First-principles data

Crystal, System, Method, Remark, Result
bare Ru(0001), "band of the antisymmetric deformation of CH3 bonded to N (mixed with the umbrella of CH3 bonded to N; the higher in wavenumber of 2 such; 2 modes per cell) at the reacting site before the step NMe2* + H* → HNMe2 (earlier: HNMe2 dissociates at a bond to H), 1.0 nm² cell", DFT-PBEsol, not checked against measurements, infrared intensity per cell for polarization perpendicular to the surface 2.4 km/mol
α-cristobalite SiO₂(101) surface with 4.9 single silanol groups per nm², "band of the bend of OH bonded to Si (mixed with the Si-O stretch of OH bonded to Si; motion of the slab's own bonds; the 5th highest in wavenumber of 6 such; one mode per cell) at the reacting site before the step Si-O-H* + HfCl4 → Si-O-HfCl3* + HCl (earlier: SiCl4 binds at O-H and loses Cl as HCl, then H2O replaces the grafted group's Cl with OH, releasing HCl (three times)), 1.6 nm² cell", DFT-PBEsol, not checked against measurements, infrared intensity per cell for polarization perpendicular to the surface 150 km/mol
amorphous InGaZnO₄ with 6.9 OH/nm², "band of the bend of OH bonded to two Zn (the lower in wavenumber of 2 such; one mode per cell) at the reacting site before the step O-H* + O-SiH3* → (O)2SiH2* + H2 (earlier: SiH3(NiPr2) binds at O-H and loses NiPr2 as HNiPr2), 1.2 nm² cell", r2SCAN+rVV10, "not checked against measurements; one small patch, and a learned potential made the glass; less sure, as it couples to atoms that were held", infrared intensity per cell for polarization perpendicular to the surface 1.2 km/mol
bare monoclinic HfO2(-111), "band of the antisymmetric Hf-O stretch of O bonded to two Hf (one mode per cell) at the reacting site after the step HfCl3* → HfCl2* + Cl* (earlier: HfCl4 dissociates at its bond to Cl), 1.3 nm² cell", rev-vdW-DF2, not checked against measurements; the product may have lower forms, infrared intensity per cell for polarization perpendicular to the surface 120 km/mol
(2×1)-reconstructed Si(100) surface with each dimer atom capped by a single H, "band of the Mo-Si stretch of Si bonded to Mo and three Si (mixed with the motion of the slab's own bonds; one mode per cell) at the reacting site after the step Si-H* + Mo(NtBu)2(NMe2)2 → Si-Mo(NtBu)2(NMe2)* + HNMe2, 1.2 nm² cell", DFT-PBEsol, not checked against measurements; the product may have lower forms, infrared intensity per cell for polarization perpendicular to the surface 0.0 km/mol
Mo(110) with no preadsorbed species, "band of the C-H stretch of CH3 bonded to N (the lower in wavenumber of 2 such; 2 modes per cell) at the reacting site before the step NMe2* + H* → HNMe2 (earlier: HNMe2 dissociates at a bond to H), 1.1 nm² cell", rev-vdW-DF2, not checked against measurements, infrared intensity per cell for polarization perpendicular to the surface 10 km/mol
"β-Si₃N₄(0001) (NH₂: 6.0 nm⁻², NH: 6.0 nm⁻²)", "band of the C-H stretch of CH3 bonded to N (mixed with the antisymmetric C-H stretch of CH3 bonded to N; the higher in wavenumber of 2 such; 2 modes per cell) at the reacting site before the step N-Hf(NH2)(NMe2)2* + NH3 → N-Hf(NH2)2(NMe2)* + HNMe2 (earlier: Hf(NMe2)4 binds at N-H and loses NMe2 as HNMe2, then NH3 replaces the grafted group's NMe2 with NH2, releasing HNMe2), 1.5 nm² cell", DFT-PBEsol, "not checked against measurements; rough, from few k-points", "infrared band strength per cell, summed over the two in-plane axes 34 km/mol"
Ir(111) with fcc-site O at one-quarter-monolayer coverage in a (2×2) arrangement, "band of the rock of CH3 bonded to C (mixed with the C-C stretch of CH3 bonded to C; one mode per cell) at the reacting site after the step Ru(EtCp)2 → C14H17Ru* + H* (Ru(EtCp)2 dissociates at a C-H bond of an ethyl's CH3), 1.0 nm² cell", r2SCAN+rVV10, not checked against measurements; the product may have lower forms, infrared intensity per cell for polarization perpendicular to the surface 0.1 km/mol